UO (Fm-3m) was studied in MS2, where its U spin moment equals 1.56 Bohr magnetons. Within SCAN, cubic uranium nitride is found to have a U spin moment of 1.08 Bohr magnetons. Experimentally, it has an ordered moment of 0.75 μB (NaCl type, for U, 0 K, neutron diffraction). Within PBE0, AlB2-type uranium diboride is found to have a U spin moment of 1.13 Bohr magnetons. Within rev-vdW-DF2, UAl3 (Pm-3m) is found to have a U spin moment of 2.04 Bohr magnetons.